Computed values

Compound, Space group, Method, Remark, ΔE_mix vs. Imma SrMoO3 and Imma SrWO3 [meV per atom]
Sr2MoWO6, No. 12, LDA, doubtful: it includes the strain energy of another functional's geometry, -13.87